DFT-PBEsol gives Ti2Ru [I4/mmm] an average volume per atom of 14.8 A^3/atom.

r2SCAN+rVV10 predicts that P5Te [C2/m] has an exfoliation energy per unit area of 20.5 meV/Å^2.